Simulation summary

Bi2SbAsS6Se2 (P1, No. 1) by PET-MAD-S 1.6 (machine-learned potential) → bulk modulus K 15 GPa
C7H5IO2 (P21), at 1.5 GPa by r2SCAN+D3(BJ) → distance from hydrogen to the furthest atom in its first coordination sphere 1.085 Å, change in cell volume -8.667 %
Mg3Dy (Fm-3m, No. 225) by DFT-PBEsol (remark: not the ground state) → net magnetization 1.17 μB per atom
Sr3ZrFeRuO9 (P3m1) by DFT-PBEsol → enthalpy of formation -2.45 eV atom⁻¹
Y5ScAl2O2 (Amm2, No. 38) by DFT-PBEsol → cell volume per atom 20.2 Å³/atom
MgCN2 (R-3m, No. 166) by B3LYP → calculated energy band gap 5.51 eV
Ag2NiAu (P4/mmm, No. 123) by EAM (force field) → cell volume per atom 15.7 Å³/atom
Sb2InSn (P4/mmm, No. 123) by HISS → calculated energy band gap 0.00 eV
Ti3Si5Ge (C2, No. 5), uniaxial strain ∥ [100]: -2.25% by hybrid DFT (HSE06) → calculated energy band gap 0.00 eV
Al5Sb3Se3 (Pmm2, No. 25), uniaxial strain ∥ [010]: +1.6% by HLE17 → hole effective mass (harmonic mean over directions) 0.327 mₑ
Cd7SSe4Te2 (R-3m) by DFT (r2SCAN) → enthalpy of formation -0.56 eV atom⁻¹
SrSbAsO6 (P-31m, No. 162) by DFT-PBEsol → average electron effective mass 0.50 mₑ